First-principles data

Calculations on Au on Si's site next to interstitial F in diamond cubic Si (space group Fd-3m) (charge +2, Cs but nearly C3v symmetry) with HSE06 at r2SCAN's lattice yield a F–Si bond length at the defect (64-site supercell, single k-point) of 1.619 angstrom.